When Au at the Mg position in rhombohedral Mg-Cu compound MgCu₂ [R-3m] (under -1.5% of biaxial strain in the (111) plane, 1 in 8) is calculated with SevenNet-0 (machine-learned potential), the substitution energy is -0.20 eV.
When a neutral Zr-on-Hf antisite (site 2 of 2) in Hf3ZrN4 [P4/mmm] (32-atom cell) is calculated with AM05, the density of states within about 0.4 eV of the Fermi level is 0.307 states/eV per atom.
We ran PET-OMAD-S+D3(BJ) (machine-learned potential) on rhombohedral Li₉PN₂ [R-3m] and found that its elastic Debye temperature is 619.6 K.
When monoclinic In₂Ga₂MgCdO₈ [Cm] is calculated with GGA-PBEsol, the mean distance from Cd to its 4 nearest neighbours is 2.153 Å and the mean distance from Mg to its 4 nearest neighbours is 1.980 Å.
We ran PET-OMAD-S (machine-learned potential) on a (11-20) slab of trigonal MgZn₂O₃ (magnesium zinc oxide) [P3m1] (6.4 Å film) and found that its surface energy is 1.16 J/m².
When a 2D sheet of trigonal B₂CTe [P3m1] (2 layers) is calculated with rev-vdW-DF2 (remark: doubtful), the work function is 3.25 eV.
We ran GFN1-xTB (tight binding) on NbWSe2S2 [Pm] and found that its volume is 17.1 Å³ per atom.
We ran GGA-PBEsol on the (110) surface of zinc-blende InP [F-43m] (12.6 Å film) and found that its ionization potential is 5.32 eV. Measurements on it find an ionisation energy of 5.77 eV (single crystal, (110) face, 1x1 surface).
We ran GGA-PBEsol on a (0001) slab of hexagonal close-packed Pd (13.7 Å film) and found that its work function is 5.42 eV. As measured, Pd (fcc, Fm-3m) has a work function of 5.12 eV.
We ran BLYP on tetragonal HfTaC₂ (hafnium tantalum carbide) [P4/mmm] and found that its formation energy is -0.88 eV per atom.
When monoclinic MoWPt₄NiSi₅ [Pm] is calculated with GGA-PBEsol, the formation energy is -0.50 eV per atom.
When a (001) slab of gamma-TiCu [P4/nmm] (11.7 Å film) is calculated with GGA-PBEsol, the surface energy is 2.73 J/m².